Calculations on a (100)-oriented Ag4AuIn surface in C2/m (film thickness 17.3 Å) with DFT (r2SCAN) (remark: doubtful: the k-mesh, or the interpolation on it, may be too coarse) yield a work function of 4.11 eV.

Calculations on a (11-20)-oriented Al5IrNi2Rh2 surface in R3m (film thickness 6.2 Å) with HSE12s yield a work function of 4.92 eV.

With DFT-PBEsol, we obtain for a (100)-oriented B2Fe2Gd surface in I4/mmm (film thickness 5.4 Å) a work function of 4.02 eV.

Calculations on a (11-20)-oriented Al4Ir2RhTi surface in R-3m (film thickness 4.3 Å) with DFT-PBEsol (remark: not the ground state) yield a work function of 4.60 eV.

With DFT-PBEsol, we obtain for a (10-10)-oriented Al3Ga2RuSc3 surface in P-62m (film thickness 22.9 Å) a work function of 3.65 eV.

With BEEF-vdW, we obtain for a (010)-oriented C4Mo2TiZr surface in C2/m (film thickness 7.7 Å) a work function of 4.02 eV.

With optB86b-vdW, we obtain for a (100)-oriented AlCr5 surface in Cmmm (film thickness 8.2 Å) (remark: doubtful) a work function of 5.01 eV.

With DFT (r2SCAN), we obtain for the (110) surface of FeRhCoGa in F-43m (8.2 Å film) a work function of 4.70 eV.